First-principles data

| Formula | Symmetry | System | Functional | Remark | Result | experimental value |
|---|---|---|---|---|---|---|
| WTa5CN5 | Pm, #6 | neutral Ta-site vacancy (V_Ta) (site 5 of 5), 24-atom cell, from the pure elements | WC | doubtful: it includes the strain energy of another functional's geometry | defect formation energy 4.2 eV | - |
| CoPTe | P2_1/c, #14 | (010)-oriented surface, 8.7 Å film | PET-OMat-S (machine-learned potential) | - | surface energy 0.8 J/m² | - |
| MgLa2ZrO6 | P21/c | Sr substituting for La, 1 in 8 | r²SCAN | - | net spin moment of the cell 1 μB; largest spin moment on one atom 0.066 μB | - |
| NiZrGe | Pnma, #62 | (001)-oriented surface, 3.6 Å film | GGA-PBEsol | - | surface energy 2.2 J/m² | - |
| TaLu3O7 | C222_1, #20 | Ti-for-Lu substitution (Ti_Lu) (7-fold site), 1 in 12 | HSE06 | - | lattice constant a 7.367 Å; lattice constant b 10.32 Å; lattice constant c 7.339 Å; mean distance from the doped site to its 7 nearest neighbours 2.251 Å; change in volume per atom -1.247 % | - |
| Sc4La2Ge3O2 | I4/mmm, #139 | - | GGA-PBEsol | - | lowest optical phonon at the zone centre (negative if imaginary) 62.44 cm⁻¹ | - |
| Al3In4As4Sb3 | R3m, #160 | - | r²SCAN | - | calculated gap between filled and empty levels 0.000 eV | - |
| IrCr | Pmma, #51 | (100)-oriented surface, 10.4 Å film | r²SCAN | - | density of states within about 0.2 eV of the Fermi level 1.007 states/eV per atom | - |
| TiCdO3 | Pmc2_1, #26 | vanadium-for-Ti substitution, 1 in 8 | r²SCAN | - | net spin moment of the cell 1 μB; largest spin moment on one atom 0.785 μB | - |
| TiBaO3 | C222_1, #20 | Br-for-O substitution (Br_O) (site 5 of 5), 1 in 18 | HSE06 | - | calculated widest gap near the Fermi level 3.345 eV; calculated gap between filled and empty levels 0.000 eV | undoped TiBaO3 (tetragonal, P4mm): band gap = 3.26 eV (298 K) |
| zircon-type ScAsO4 | I4_1/amd, #141 | Si-for-As substitution (Si_As), 16.7% Si | LDA | - | net spin moment of the cell 0.997 μB; largest spin moment on one atom 0.155 μB | - |
| RhY3Si3 | P-1, #2 | Pt-for-Rh substitution (Pt_Rh), 1 in 4 | SOGGA11 | - | density of states within about 0.4 eV of the Fermi level 0.595 states/eV per atom | - |
| CrOCl | - | 2D form | LDA+U | - | largest spin moment on one atom 2.870 μB | - |
| In5N2P2Sb | I-4m2 | (100) surface, 3.9 Å film | HSE06 | doubtful: the gap is so narrow that the bands may be crossed or inverted | calculated band gap 0.1 eV | - |
| ordered MgPbSe1.5Te0.5 | P1, #1 | (010)-oriented surface, 4.2 Å film | GGA-PBEsol | - | ionization potential 5.1 eV | - |
| CoFeSb4 | P2/m, #10 | (110)-oriented surface, 8.4 Å film | LDA | doubtful: it includes the strain energy of another functional's geometry | surface energy 1.1 J/m² | - |
| Sr8Te3SeH8 | C2/m, #12 | - | GGA-PBEsol | doubtful: it relaxed to a cell whose proportions differ from the given one's by over 8% | hole mass (harmonic mean over directions) 0.592 m_e; energy of mixing from Sr2TeH2 and Sr2SeH2 in the I4/mmm structure 5.856 meV/atom | - |
| Ga3PAsSb | Pmn21 | - | r²SCAN | - | lattice constant a 4.067 Å; lattice constant b 12.22 Å; lattice constant c 5.724 Å | - |
| D019 Co3Mo | - | vanadium-for-Co substitution, 1 in 18 | r²SCAN | - | density of states within about 0.4 eV of the Fermi level 0.728 states/eV per atom; spin polarisation near the Fermi level 0.28 %; net spin moment of the cell 11.51 μB; largest spin moment on one atom 1.065 μB | - |
| YLi2RbCl6 | R-3, #148 | (11-20)-oriented surface, 6.5 Å film | HISS | - | calculated band gap 6.8 eV | - |
| Ta4AuSiC2 | P-6m2 | - | HSE06 | - | density of states within about 0.2 eV of the Fermi level 0.310 states/eV per atom | - |
| AlKC2O6 | R-3, #148 | N-for-O substitution (N_O), 16.7% N | HSE06 | - | calculated widest gap near the Fermi level 3.413 eV; calculated gap between filled and empty levels 3.413 eV; net spin moment of the cell 1 μB; largest spin moment on one atom 0.463 μB | - |
| Co6Fe5Si | Immm, #71 | - | GGA-PBEsol | - | energy of formation -0.1 eV per atom | - |
| AlCu2Ni | I4/mmm, #139 | (100)-oriented surface, 7.0 Å film | LDA | - | density of states within about 0.2 eV of the Fermi level 0.448 states/eV per atom | - |
| AuBaGe | P6_3/mmc, #194 | neutral Au on the Ge site (Au_Ge), 24-atom cell | r²SCAN | - | density of states within about 0.4 eV of the Fermi level 0.595 states/eV per atom | - |
| brownmillerite GaMnSr2O5 | - | neutral Cu at an interstitial site (Cu_i), 36-atom cell, from the pure elements | HSE06 | doubtful: it includes the strain energy of another functional's geometry | defect formation energy 2.0 eV | - |
| GaY4TeSe2 | P2/m, #10 | - | LDA | - | density of states within about 0.4 eV of the Fermi level 0.392 states/eV per atom | - |
| Hf3N | P6_322, #182 | - | SCAN | - | energy of formation -1.1 eV per atom | - |
| SnCdO2 | Pm, #6 | neutral O-site vacancy (V_O) (site 2 of 6), 24-atom cell | r2SCAN0 | - | calculated widest gap near the Fermi level 1.625 eV; calculated gap between filled and empty levels 1.625 eV | - |
| MnNaRb2H6 | P-3m1, #164 | (11-20)-oriented surface, 8.9 Å film | r²SCAN | - | surface energy 0.3 J/m² | - |
| Cu7Au6 | R-3m, #166 | - | MACE-MPA-0 (machine-learned potential) | - | shear modulus (Hill average) 26.04 GPa; Young's modulus (Hill average) 72.97 GPa; elastic constant C11 153.8 GPa; elastic constant C12 103.4 GPa; elastic constant C13 92.80 GPa; elastic constant C33 229.9 GPa | - |
| Ba2AuP | Fm-3m | (110) surface, 16.5 Å film | LDA | - | ionization potential 3.3 eV | - |